Simulation summary

compound & space group & case & functional & remark & result \\
\hline
rhombohedral AlF$_3$ & - & Cr dopant on an Al site, with the pure elements as reservoirs & rev-vdW-DF2 with HSE06 band edges & not checked against measurements & E$_{form}$ (E$_F$ at midgap) 3.80 eV; thermodynamically stable charge state at E$_F$ = E$_{VBM}$ + E$_g$/2 0.00 e \\
host Hf-O bond close to the interface of an amorphous HfO$_2$ film on amorphous In$_2$O$_3$ & - & 2.0 Å into the amorphous HfO2 from interface 1, total charge 0, reaction: among the atoms of Hf-O + HF, a step that breaks O-H and forms O-H & RPBE & one path at one site in one model; not checked against measurements & ΔE$_{rxn}$ 0.37 eV \\
anatase TiO$_2$ co-doped with 1 Sc and 1 V on Ti sites per 8 formula units & - & lowest arrangement found, stress-free, space group P-42m, the ideal anatase cell's axes a ≤ b & PBEsol on r2SCAN+rVV10 geometries & not checked against measurements & average titanium Born charge along a 6.62 e; mean Ti BEC along b 6.62 e; mean Ti Born charge Z* parallel to the c axis 5.81 e; average scandium Born charge along a 5.17 e; mean Sc BEC along b 5.17 e; mean Sc Born charge Z* parallel to the c axis 4.17 e \\
B-Ta2O5 & C2/c & Al on Ta's site & r2SCAN with HSE06 band edges & a further charge may be stable & max. stable charge state q 0.00 e; minimum stable charge q$_{min}$ -2 e \\
HfF$_4$ bulk & C2/c & etch reaction HfF4(s) + 2 Hacac(g) → HfF2(acac)2(g) + 2 HF(g) & r2SCAN+rVV10 & - & overall reaction energy per atom removed 2.15 eV \\
B-substituted wurtzite AlN (8.33% cation-site substitution) & - & (0001) film at -1% biaxial strain, one quasi-random Al44B4N48 cell, uniform polarization reversal through the layered hexagonal structure & PBEsol & the same calculation in r2SCAN+rVV10 missed its lab check; real films switch at far lower fields & homogeneous-switching coercive field from the path's steepest slope, forward 38.2 MV/cm; backward-switching intrinsic E$_c$, from the steepest gradient of the energy–polarization path 38.4 MV/cm \\
AlNi & No. 221 & N at an interstitial site, under 1 bar each of NH3 and H2, if no compound forms & r2SCAN+rVV10 on rescaled r2SCAN geometries & not checked against measurements & log10 of the nitrogen solubility (atoms per host atom) at 100 °C -26.5; log10 of the nitrogen solubility (atoms per host atom) at 400 °C -14.0; log10 of the nitrogen solubility (atoms per host atom) at 800 °C -7.9 \\
bare Mo(110) slab & - & C atom (in C6H5CoO; bonded to H, 2 C and Co; one of 5 alike) of the adsorbed product of the step CoCp(CO)2 → Co(C5H5)(CO)* + CO*, coverage 0.89 per nm² & PBEsol ΔSCF on r2SCAN+rVV10 geometries & its lab check passed, but had no case like this; the product may have lower forms & binding energy of the C 1s photoemission line (zero at the Fermi level, calibrated using one measured line) 284.71 eV \\